Calculated properties

ferroelectric LiNbO3 [R3c], Sr_Nb defect | DFT-HSE06 | nearest-neighbour distance d_NN of Sr (neighbour: O), charge +3: 2.40 Å | Sr off-site displacement, q = +3: 0.20 Å | nearest-neighbour distance d_NN of Sr (neighbour: O), charge +1: 2.31 Å | Sr off-site displacement, q = +1: 0.26 Å | nearest-neighbour distance d_NN of Sr (neighbour: O), charge -1: 2.28 Å | Sr off-site displacement, q = -1: 0.25 Å
ordered Hf0.5Zr0.5O2 [Pc], Sc_Hf-H_i complex, polar orthorhombic phase, Hf and Zr in alternate (001) planes, charge -1, spin 1/2, about C1 symmetry, nucleus: Zr with 7 O at 2.06 to 2.30 Å, with the most spin | PBEsol on HSE06 geometries (remark: hardly checked against measurements for such a metal; this charge is never the stable one; the orbital term is left out, and may be large; the isotropic part lacks core polarization) | anisotropic component (A∥ − A_iso)/2 of the ⁹¹Zr hyperfine tensor: -14.3 MHz
clean rutile SnO2(110), ordered monolayer of the phosphonic acid C2H7O3P (R-PO(OH)2 → RPO3H* + H*, R = ethyl, H* on a surface anion), 2.33 molecules per nm², 1 per cell | rev-vdW-DF2 (remark: this kind of calculation missed its lab check; sensitive to the slab's thickness; such changes were mostly too negative; protons moved, so the layer isn't quite the equation's product) | vacuum level shift ΔE_vac on coating, excluding band bending: -1.39 eV
Cl-substituted anatase TiO2 (I41/amd) ([Cl] = 1.8×10²¹ cm⁻³, 3.12% of O sites), periodic array of neutral dopants, at the undoped r2SCAN lattice, site symmetry m, no spin-orbit coupling | DFT-r2SCAN (remark: not checked against measurements) | doping-induced shift of the lowest sublevel of the split valence band edge: -0.138 eV | spectral weight of the lowest VBM-derived level: 33 % | doping-induced shift of the second-lowest VBM-derived level: -0.033 eV | spectral weight (SW) of the second lowest of the levels split from the top of the valence band: 41 %
SiH3Cl(ads) → SiH3(ads) + Cl(ads) on WSi2(112) (tetragonal, Si termination, O precoverage 12.9 nm⁻²), 1.24 nm² cell | harmonic transition-state theory on RPBE//rev-vdW-DF2 (remark: the surface itself rearranges; may include a further rebuilding of the surface) | 300 °C reverse rate constant per site at unit coverages, log10(k/s⁻¹): -5.1 | common logarithm of the reaction probability per surface collision from the gas phase at 300 °C, layer blocking not included: -22.5
the reaction Si3H8* → SiH3SiHSiH3* + H* on Ni/Si-terminated NiSi(111) precovered with 1.9 dmap per nm², 1.54 nm² cell, dmap: 1-dimethylamino-2-propoxide | harmonic transition-state theory on rev-vdW-DF2 (remark: this method missed its lab check on clean surfaces' barriers; the layer rearranges into a lower form than its reference; the layer has a lower arrangement that the search missed) | 300 °C reverse rate constant per site at unit coverages, log10(k/s⁻¹): 3.5
pristine Ru(0001), surface Ru atom (bonded to 9 Ru, and to W of the adsorbate; level with the adsorbate-free surface's top heavy atom) beside the adsorbed product of the step W(CO)6 → W(CO)5* + CO*, coverage 0.99 per nm² | r²SCAN+rVV10 (remark: the product may have lower forms) | shortest Ru–Ru bond: 2.58 Å | length of the longest ruthenium–ruthenium bond: 2.76 Å | d(Ru–W_ads): 3.23 Å
amorphous phase of In-Ga-Zn-O with 3:2:1 cation stoichiometry, O atom (of a hydroxyl; neighbours Ga at 1.99 Å (which has 5 O), In at 2.25 Å (6 O), In at 2.28 Å (6 O); H at 1.008 Å; 1.01 Å from the defect) at interstitial H (charge +1; as a hydroxyl; nearest metals In at 2.6 Å, In at 2.6 Å, Ga at 2.6 Å, Ga at 2.7 Å and In at 3.0 Å) | LAK on r²SCAN geometries (remark: such values missed their lab check; a learned potential made the glass) | ¹⁷O NMR quadrupolar coupling parameter C_Q: -4.48 MHz | quadrupolar asymmetry: 0.65
amorphous phase of In-Ga-Zn-O with 1:3:6 cation stoichiometry, Ga atom (bonded to 4 O at 1.82 to 1.94 Å), defect-free, quenched sample 7 | LAK on r²SCAN geometries (remark: such values missed their lab check; a learned potential made the glass) | NQCC C_Q for Ga-71: 19.5 MHz
pristine Cu(111), C atom (bonded to 3 H and C; one of 3 alike) of intact adsorbed tBuNHNH2, coverage 1.14 per nm² | r²SCAN ΔSCF on r²SCAN+rVV10 geometries (remark: not checked against measurements; the hole is probably overscreened in this small cell) | core-level C 1s binding-energy shift (relative to C bonded to 3 H and C in gaseous tBuNHNH2, a mean over 3 such atoms, after adding the adsorbate-free surface's work function): 0.15 eV | final-state (screening) part of the C 1s shift (relative to C bonded to 3 H and C in gaseous tBuNHNH2, a mean over 3 such atoms, after adding the adsorbate-free surface's work function): -1.81 eV
interstitial Ir in amorphous ZrO2, charge 0, mean over cells | DFT-r2SCAN (remark: not checked against measurements; a learned potential made the glass; a lower path may be missing) | migration barrier over 10 Å from the lowest-energy site: 2.64 eV
amorphous SiO2 with 4.1 OH per nm², band of the Si-O stretch of OH bonded to Si (mixed with the motion of the slab's own bonds; the 2nd highest in wavenumber of 3 such; 2 modes per cell) at the reacting site after the step O-H* + HfCl4 → O-HfCl3* + HCl, 1.5 nm² cell | r²SCAN+rVV10 (remark: such values missed their lab check in r2SCAN+rVV10; one small patch, and a learned potential made the glass; the product may have lower forms) | intensity-weighted ⟨ν̃_harm⟩: 973 cm^-1 | harmonic freq. (deuterated, H → D): 958 cm^-1
hydroxylated α-Al2O3(0001) slab carrying 15.3 bridging OH groups per square nanometer of surface, N atom (in a molecule with no bond to the surface; bonded to 2 C and Ta; N-C 1.45 Å, N-Ta 1.98 Å) of intact adsorbed Ta(NMe2)5, coverage 0.73 per nm² | HSE06 ΔSCF on r²SCAN+rVV10 geometries (remark: its lab check passed, but had no case like this) | BE(N 1s) relative to E_vac of the surface prior to adsorption (single-line experimental calibration): 402.79 eV
hydroxyl-terminated bixbyite In2O3(111) with 3.4 bridging OH groups per square nanometer, C atom (in C12H33HfN4; bonded to 3 H and N; C-N 1.48 Å) of reacted Hf(NEtMe)4 (turned into C12H33HfN4 (with H from the slab, on O)), coverage 0.56 per nm² | r²SCAN+rVV10 (remark: other products may be lower) | carbon–hydrogen bond length: 1.09 Å | height h above the top non-H atom of the adsorbate-free slab: 2.9 Å
amorphous Ga-Zn-O with Ga:Zn = 1:1, O atom (bonded to 3 Ga; 3.57 Å from the defect) at interstitial H (charge -1; as a hydroxyl; nearest metals Zn at 2.4 Å, Zn at 2.5 Å, Ga at 2.6 Å, Zn at 2.7 Å and Ga at 2.9 Å) | HSE06 on r²SCAN geometries (remark: such values missed their lab check; a learned potential made the glass; metals trap two of the electrons) | ¹⁷O NMR quadrupolar coupling parameter C_Q: 5.77 MHz
diffusion of the pair of substitutional Cl and a vacancy on Ru sites along the Σ3 (112)[1-10] symmetric tilt grain boundary in CsCl-type RuAl | DFT-PBEsol (remark: not checked against measurements; a path might leave an antisite behind) | barrier height for diffusive migration along [1-10]: 2.98 eV | barrier height for diffusive migration along [11-1]: 3.28 eV | lowest-direction migration energy relative to bulk: 0.62 eV | migration barrier in the easiest direction minus the bulk's, plus the segregation energy: -0.96 eV
aqueous cleavage of the Ge-O bond of GeH(GeH3)2-OH (a cluster model of germanium) by acid hydrolysis with H3O⁺, 3 further explicit waters, etchant at 1 mol/L, associative path | ωB97M-V/C-PCM//B3LYP-D4 (remark: this method missed its lab check; rough, as its top isn't a saddle) | maximum Gibbs energy rise from the reactants or any minimum to a later transition state at 25 °C: 48.3 kJ mol⁻¹ | decadic logarithm of the Eyring–Polanyi rate per bond in s⁻¹ at 25 °C with etchant at 1 mol dm⁻³: 4.3
reaction Ir(acac)(CO)2* → Ir(CH3C(O)CC(CH3)O)(CO)2* + H* on Ir(211) precovered with 5.5 H per nm², 1.82 nm² cell, acac: acetylacetonate | RPBE//rev-vdW-DF2 (remark: the barrier may be far too high, as the path may not begin at the reactant's lowest pose) | TS energy vs. gas-phase reactant: 0.24 eV | difference in gas-referenced transition-state energy between the covered and clean surfaces (covered − clean): 1.28 eV
bare (111)B face of GaAs reconstructed with 2×2 periodicity, neutral Se atom on As's site, 1.66 nm² cell | r²SCAN+rVV10 (remark: includes a rearrangement of the surface) | mean length of the Se atom's bonds to the host (in the top atomic layer (a site that bears an adatom)): 2.51 Å
interfacial Ge dangling bond (Si₂Ge back-bonds) at SiO2 on unstrained Si0.25Ge0.75(001), 0.9 Å into the Si0.25Ge0.75 from interface 1, total charge 0, reaction: Ge-H + H2O → Ge-OH + H2 | HISS (remark: one path at one site in one model; the products have a lower arrangement; not checked against measurements) | final-state energy relative to the isolated neutral passivated site and gas-phase H2O: 0.89 eV
HfO2 [Pca2_1], Ti_Hf-Y_Hf complex, charge 0, spin 1/2, about C1 symmetry, nucleus: O with 2 Hf at 2.13 to 2.25 Å, 1 Ti at 2.15 Å and 1 O at 2.25 Å, with the most spin | DD-PBE0 on HSE06 geometries (remark: a lower, rearranged state exists; the electron may be partly the host's own) | isotropic hyperfine interaction with the oxygen-17 nucleus: -57.5 MHz | ¹⁷O anisotropic hfi parameter (A∥ − a)/2: -92.6 MHz | ¹⁷O NQCC: -8.93 MHz | Voronoi spin population of the atom: 0.589 electrons
h-BN [P6_3/mmc], Be_B-C_B complex, at the measured lattice, charge -1, spin 1/2, about Cs symmetry, nucleus: C with 3 N at 1.36 to 1.42 Å, part of the defect and with the most spin | DFT-HSE06 | A(¹³C) principal value (smallest in magnitude): 11.9 MHz | principal ¹³C hyperfine coupling constant of intermediate magnitude: 12.0 MHz | ¹³C hyperfine tensor eigenvalue with the largest absolute value: 201 MHz | core-polarization contribution to the ¹³C isotropic hyperfine coupling constant: -77.8 MHz
gaseous ZnH(SH), name: hydrido(sulfanyl)zinc | binary-encounter-Bethe (BEB) theory on G0W0 levels//ωB97X-D3(BJ) (remark: not checked against measurements) | total electron ionization cross section at 10 eV: 0.0397 Å² | total electron ionization cross section at 12 eV: 0.562 Å² | total electron ionization cross section at 15 eV: 1.71 Å² | total electron ionization cross section at 20 eV: 3.47 Å² | total electron ionization cross section at 30 eV: 5.80 Å² | total electron ionization cross section at 50 eV: 7.47 Å²
perovskite BaTiO3 with 1 Nb for Ti and 1 N for O in 8 formula units, lowest arrangement found, stress-free, space group Cm, pseudocubic axes a ≤ b ≤ c | r²SCAN+rVV10 (remark: not checked against measurements) | cell parameter a: 4.002 Å | unit-cell dimension b: 4.002 Å | c lattice parameter: 4.073 Å | unit-cell volume per formula unit (V/Z): 65.22 Å^3 | mean interoctahedral B–X–B bond angle: 171.9 deg | maximum deviation from 90° of the angles between lattice vectors: 0.2 deg
SiH3CH3 adsorbed on Si-terminated NbSi2(10-12) precovered with 13.7 Si per nm², 1.53 nm² cell | rev-vdW-DF2 (remark: this method missed its lab check on clean surfaces; the layer has a lower arrangement that the search missed; it binds differently on the clean surface) | coverage-induced change in adsorption energy from the clean surface (positive if weaker): 0.48 eV
wurtzite AlN with Ca on 16.7% of the cation sites and Ti on 16.7% of the cation sites, (0001) film at -2% biaxial strain, one quasi-random Al32Ca8Ti8N48 cell, lowest unconstrained path found for polarization reversal in 48 formula units | r²SCAN+rVV10 (remark: not checked against measurements) | ferroelectric switching barrier: 62.3 meV per formula unit
pristine Co(0001), C atom (in CH3; bonded to 3 H, and to 3 Co of the surface) of the adsorbed product of the step OMe* → O* + CH3* (earlier: OMe is adsorbed alone), coverage 1.19 per nm² | RPBE ΔSCF on r²SCAN+rVV10 geometries (remark: not checked against measurements; the product may have lower forms) | core-level C 1s binding-energy shift (relative to C bonded to 3 H and O in gaseous MeOH, after adding the adsorbate-free surface's work function): -3.95 eV
the reaction SiHCl3* → SiCl3* + H* on Si-terminated MnP-type RhSi(011) (axes b < a < c) precovered with 10.1 F per nm², 1.58 nm² cell | rev-vdW-DF2 (remark: this method missed its lab check on clean surfaces' barriers; the layer has a lower arrangement that the search missed; the surface itself rearranges; counts from the reactant's rearranged layer; the top may be too high, as its layer is in a higher form than the reactant's; may include a further rebuilding of the surface; any barrier to entering the layer is left out) | TS energy vs. gas-phase reactant: 0.25 eV
SiClN(CH3)2* → N(CH3)2* + SiCl* on Si/Ti-terminated Ti5Si3(0001) | r²SCAN+rVV10//rev-vdW-DF2 (remark: the same calculation in rev-vdW-DF2 missed its lab check; run without spin, with rev-vdW-DF2's change with spin added; the program warned about an electronic state) | E_a from the adsorbed reactant: 1.41 eV
Si on Hf's site near the interface of HfO2/SiO2 on Si(001), 0.1 Å into the amorphous SiO2 from interface 3, the second interface of SiO2 with HfO2, at a site bonded to 7 O, Fermi level at the VBM of Si, against Si and hcp Hf | HISS (remark: one site in one model; includes a wider rearrangement of the stack; a hybrid's energy for a metal is a doubtful reference; not checked against measurements) | ΔE_f, charge state 0: 3.30 eV
amorphous Ga-Zn-O with Ga:Zn = 5:1, Ga atom (bonded to 5 O at 1.89 to 2.01 Å), defect-free, quenched sample 6 | LAK on r²SCAN geometries (remark: such values missed their lab check; a learned potential made the glass) | NQCC C_Q for Ga-71: 12.9 MHz
surface reaction NH3* + Cl* → NH2* + HCl* on an Al/Cu-terminated η2-CuAl(001) slab in the b < c < a axis setting | harmonic transition-state theory on rev-vdW-DF2 (remark: this method missed its lab check on barriers) | 300 °C reverse rate constant per site at unit coverages, log10(k/s⁻¹): 8.5